indium(III) sulfide in R3̄m (+1% uniaxial strain along [1-100]) was studied in LDA, where its total energy per atom referenced to zero strain equals 0.674 meV per atom and its uniaxial stress σ (positive in tension) equals 1.012 GPa.

Fe₃Co₂Ni₇ in P4̄m2 (+2.4% biaxial strain in the (001) plane) was studied in MEAM (force field), where its total energy per atom referenced to zero strain equals 10.12 meV per atom and its mean in-plane stress σ∥ (positive = tensile) equals 5.706 GPa.